{"compound": "trigonal Fe2Ga3 (0001) surface", "space_group": "P-3m1", "system": "4.9 Å thick", "method": "HSEsol", "calculated VBM–CBM gap [eV]": 0.00}
{"compound": "CdInSbSe", "system": "(11-20) film, ≈9-Å-thick layer with the outermost Sb substituted by P, indices in the ordered crystal's lattice basis", "method": "DFT-LDA", "calculated VBM–CBM gap [eV]": 0.97}
{"compound": "BaCaTe4", "space_group": "P4/nbm", "system": "(100) surface, 6.9 Å film", "method": "r²SCAN+D3(BJ)-ATM", "calculated VBM–CBM gap [eV]": 1.53}
{"compound": "monoclinic Fe4ZnGa (1 0 0) surface", "space_group": "C2/m", "system": "3.5 Å thick", "method": "hybrid DFT (HSE06)", "calculated VBM–CBM gap [eV]": 0.00}